Computed values

compound	case	method	remark	energy of the dissociated state (two OH groups) relative to the molecular state [eV]
one added water molecule (whole or as two hydroxyls) in amorphous In-Ga oxide (In:Ga = 1:5)	mean over sites beside voids	DD-PBE0	a learned potential made the glass; not checked against measurements, and a related check on crystals missed	-0.38
one incorporated water molecule, molecular or as an OH pair, in amorphous Ga-Zn-O with atomic ratio Ga:Zn = 2:1	at a site beside a void where it rests at charge 0 as a whole molecule, with O bonded to Zn at 2.05 Å	r2SCAN	a learned potential made the glass; not checked against measurements, and a related check on crystals missed; one site in one model	0.21